{"formula": "Sn3Pd2RhScLa2", "sg": "Amm2, #38", "xc": "r²SCAN", "Sn 5p PDOS at EF (states/eV/Sn atom)": 0.34}
{"formula": "Nb-Rh-Pd compound Nb2Rh3Pd3", "sg": "Pmmm, #47", "xc": "r²SCAN", "average Bader volume per Nb atom [Å³]": 12.4, "average Bader volume per Rh atom [Å³]": 15.8, "average Bader volume per Pd atom [Å³]": 15.5}